DFT results

Task: estimate the r²SCAN result for the Y-Pt compound YPt (space group Cmcm, no. 63).
Answer: cell volume per atom 22 A^3/atom

Q: What does PBEsol give for Sc5Ni2Sb (space group I4/mcm)?
A: The cell volume per atom is 19 A^3/atom.